DFT results

Compound  System  Method  Remark  Activation barrier from the separately adsorbed reactants [eV]
MoOCl4* + B* → MoOCl3* + BCl* step on the (321) surface of Mo  -  r²SCAN+rVV10//rev-vdW-DF2  the same calculation in rev-vdW-DF2 missed its lab check; a much lower path may exist; only an estimate, as no saddle converged; further bonds break past the saddle  1.82
reaction Ru(EtCp)(dmpd)* + H* → Ru(EtCp)* + Hdmpd* on Ru(0001) precovered with 5.0 H per nm²  1.59 nm² cell, Hdmpd: 2,4-dimethyl-1,3-pentadiene, dmpd: 2,4-dimethylpentadienyl  RPBE//rev-vdW-DF2  the barrier may be too high, as the path starts above the reactants' lowest state; the search may have missed a lower arrangement of the layer; the barrier may be too low, as DFT didn't follow the whole path; DFT didn't follow the whole path  1.65